First-principles data

K3Tl3PtO8 (space group R-3m) by r²SCAN → r2SCAN gap without the coupling 1.36 eV
ordered Ba₀.₇₅Sr₂.₂₅AlO₄F (space group P422) by r²SCAN → r2SCAN gap without the coupling 5.20 eV